When the H⁻ + NO2⁺ ion-pair channel of gas-phase HONO under electron impact (parent molecule: nitrous acid) is calculated with ωB97M-V//ωB97X-D3(BJ) (remark: not checked against measurements), the thermochemical threshold energy at 0 K is 12.24 eV.

We ran DD-RSH-CAM on C on As's site in cubic BAs in F-43m (remark: this method missed its lab check) and found that its highest stable charge is 0.00 e and its lowest stable charge is -1 e.

When H2O2 + Zn(OH)(OSn(OH)3)(H2O)2 → Zn(OH)(OOH)(H2O)2 + Sn(OH)4 in aqueous solution (1 M undissociated species in pure water, implicit solvent only) is calculated with ωB97M-V/SMD//B3LYP-D4 (remark: checked against only a few measurements), the Gibbs energy of reaction at 25 °C is 2.2 kJ/mol and the electronic energy of reaction is 27.3 kJ/mol.

We ran HSE06 on r2SCAN geometries on an H atom (neighbours Ga at 1.58 Å (which has 3 O), In at 2.13 Å (4 O); nearest O at 2.59 and 2.79 Å) at an O vacancy holding one H (charge 0; as H on metal; the missing O was bonded to 1 In and 2 Ga; nearest metals Ga at 1.7 Å, In at 2.3 Å, Ga at 2.5 Å, Ga at 3.5 Å and Zn at 3.6 Å) in low-density amorphous InGaZnO4 (5.53 g/cm³) (remark: a learned potential made the glass; it may ionize in a larger cell; this form is never the stable one in HSE06) and found that its net s spin on the atom (in its PAW sphere) is 0.013 electrons.

We ran HSE06 hybrid DFT on B on Si's site in beta-Si3N4 in P63/m (with the pure elements as reservoirs) (remark: not checked against measurements) and found that its formation energy with Fermi level in mid gap is 1.09 eV, its most stable charge with Fermi level in mid gap is -1 e, its formation energy with Fermi level at valence band top (charge 0) is 3.17 eV and its formation energy with Fermi level at valence band top (charge -1) is 3.97 eV.

When the manganese impurity atom on the (111) facet of copper in Fm-3m (surface: vicinal (332) (unreconstructed), step: B (close-packed, triangular microfacet), terrace width: 11.7 Å, line density: 1 Mn/7.6 Å of step, site: substitutional Mn_Cu (top layer, mid-terrace)) is calculated with DFT (PBEsol) (remark: converged only to about 0.04 eV), the change in the work function from the clean surface's is 0.02 eV.

When beryllium-doped wurtzite ZnO (8.33% of cation sites) ((0001) film, in-plane biaxial strain -2%, a single quasi-random Zn44Be4O48 configuration) is calculated with DFT-LDA (remark: not checked against measurements), the lattice constant a is 3.079 Å and the lattice constant c is 5.179 Å.

We ran r2SCAN meta-GGA on amorphous gallium zinc oxide (Ga:Zn = 1:5 in atomic ratio) with interstitial hydrogen (q = 0, d(H–Zn) = 1.67 Å, 1.78 Å, d_min(H···O) = 2.46 Å) (remark: a learned potential made the glass) and found that its Bader charge of H is -0.32 e.

When Si substituting for Al at the Σ7 (321)[-111] symmetric tilt grain boundary in CsCl-type NiAl (1.09 solute atoms per nm²) is calculated with RPBE (remark: not checked against measurements), the segregation energy from the same sort of site in bulk NiAl (negative if bound) (most stable site) is -0.48 eV.

We ran r2SCAN ΔSCF on r2SCAN+rVV10 geometries on a surface Si atom (bonded to 3 O, and to N of the adsorbate; 2.1 Å below the adsorbate-free surface's top heavy atom) beside reacted Sn(NMe2)4 (split into C7H21N3Sn (with CH3 from the slab, with no bond to the surface) and C2H6N (on Si)) on α-cristobalite SiO2(101) surface with 4.9 Si-CH3 groups per nm² (adsorption density 0.61 nm⁻²) (remark: its lab check passed, but had no case like this; other products may be lower) and found that its core-level Si 2p3/2 binding energy (from the vacuum level of the adsorbate-free surface, calibrated to one measured line) is 107.03 eV, its core-level Si 2p3/2 binding-energy shift (relative to the substrate's own line) is -0.43 eV, its initial-state part of the Si 2p3/2 shift (relative to the substrate's own line) is -0.28 eV and its final-state (screening) part of the Si 2p3/2 shift (relative to the substrate's own line) is -0.15 eV.

We ran ωB97M-V//ωB97X-D3(BJ) on the fragmentation pathway [YOCl]⁺ → YO + [Cl]⁺ (gas phase) (remark: not checked against measurements) and found that its dissociation energy at 0 K is 8.98 eV.

When HfO2:Ba (Pca2₁, 3.12% cation-site substitution, 1.56% of O sites vacant for charge balance) (on a (111) polar-phase template at -3% epitaxial strain, in its own energetically favored orientation, one Hf31BaO63 quasirandom configuration) is calculated with r2SCAN meta-GGA (remark: not checked against measurements), the energy relative to the polar Pca21 film is 0.0 meV per formula unit.

When a Si dangling bond (backed by three O) near the interface of SiO2 on Si(001) (model 3) (3.6 Å into the amorphous SiO2 from interface 2, total charge 0, reaction: Si• + HF → Si-F + H) is calculated with r2SCAN+rVV10 + transition-state theory with a kT/h prefactor (remark: one path at one site in one model; the released atom ends up bonded, not free; not checked against measurements), the log10 of the zero-point-corrected forward rate per second (at 125 °C) is 2.4 and the log10 of the zero-point-corrected forward rate per second (at 400 °C) is 6.9.

When silicon incorporated on the zirconium sublattice in monoclinic zirconia in P21/c (total magnetic moment 0 μB for q = 0 and 1 μB for q = -1, metastable configuration at q = 0) is calculated with DD-r2SCAN (remark: such values missed their lab check), the vertical photoionization energy (electron release from charge -1) is 3.24 eV.

We ran DFT (PBEsol) on the La-Au compound LaAu in Pnma (structure optimized with r2SCAN, axes chosen so that a > c > b) and found that its product ρλ of resistivity and mean free path (constant mean free path, along a) is 23.9 ×10⁻¹⁶ Ω m², its product ρλ of resistivity and mean free path (constant mean free path, along b) is 27.7 ×10⁻¹⁶ Ω m², its product ρλ of resistivity and mean free path (constant mean free path, along c) is 22.1 ×10⁻¹⁶ Ω m² and its product ρλ of resistivity and mean free path (constant mean free path, from the conductivity's mean over directions) is 24.4 ×10⁻¹⁶ Ω m².

We ran ωB97M(2) with measured sublimation enthalpies and rev-vdW-DF2's formation energy of the solid on the reaction 1/2 [CoCl2]2(g) + Si3H8(g) → CoSi2(s) + SiCl2(g) + 4 H2(g) (remark: the same calculation in ωB97M-V missed its lab check) and found that its reaction enthalpy at 298 K is -2.30 eV.